First-principles data

r2SCAN predicts that Zr5Ge4(201) in P41212, tetragonal has a surface energy σ of 1.81 J/m2.
r2SCAN+D4 gives Bi8Se(01-13) in P-3m1, trigonal a surface energy σ of 0.34 J/m2.
r2SCAN+rVV10 predicts that zirconium silicon selenide (ZrSiSe) in Pnma, orthorhombic has a magnetic moment per atom of 0.00 μB per atom.
HSE06, with the vacuum from r2SCAN+rVV10 predicts that AgMoO6As(010) in Pna21, orthorhombic has an EA (HSE06, most stable surface) of 5.33 eV.
r2SCAN gives Ca3Ge4 in Immm an enthalpy of formation of -0.61 eV per atom.
r2SCANh predicts that MoBe3N4 in Pmn21, orthorhombic has an enthalpy of formation of -0.91 eV per atom.
r2SCAN+rVV10 gives thallium phosphide (TlP) in P-3m1, trigonal a K0 of 33 GPa.
r2SCAN, against HSE06's band edges predicts that interstitial H in Cu2ZnSiSe4 in P-42m has a donor energy level below the bottom of the conduction band of 0.46 eV, an acceptor level above the VBM of 0.71 eV, a depth of the defect's deepest level from the nearer band edge of 0.46 eV and a formation energy of interstitial H⁺ with the Fermi level at the valence band maximum of 1.19 eV.
r2SCAN+rVV10 gives NaMg2Hf3 in P-6m2 a mass density of 7.15 g/cm^3, a cohesive energy per atom of 4.04 eV per atom and a Fermi-level density of states of 0.877 per eV per atom.
r2SCAN gives PtIr2Rb2Ge3 in P-42m, tetragonal a computed band gap Eg of 0.00 eV.
r2SCAN+U gives FeAsO3 in P21/c a mass density of 3.80 g/cm^3 and an energy relative to competing phases of 105 meV/atom.
r2SCAN+rVV10 predicts that Al2BaAs2 in P21/c, monoclinic has a magnetic moment per atom of 0.00 μB per atom.
r2SCAN predicts that Ni2Mg3CaH8 in P-1, triclinic has an energy relative to competing phases of 24 meV/atom.
r2SCAN gives IrSr2NaO6 in P21/c, monoclinic a computed band gap Eg of 0.14 eV.
r2SCAN+rVV10 gives Sn2AlCuP4 in Pmn21, orthorhombic a mass density of 4.30 g/cm^3, an energy relative to competing phases of 10 meV/atom and a cohesive energy per atom of 3.89 eV per atom.
r2SCAN+rVV10 predicts that LaSr3SbTe3(100) in P4/mmm, tetragonal has a surface energy σ of 0.47 J/m2.